[SevenNet-l3i5+D3(BJ) (machine-learned potential)] ZnGeTeO6 (P312, No. 149): bulk modulus K = 136 GPa
[HSE06+D3(BJ)] GaInAl2Te2SeS (Cm, No. 8): bulk modulus K = 31 GPa
[MACE-MPA-0 (machine-learned potential)] AgRh2Sc3 (P4/mmm, No. 123): bulk modulus K = 99 GPa
[DFT (r2SCAN)] Rb4HCl3 (Pm-3m): bulk modulus K = 16 GPa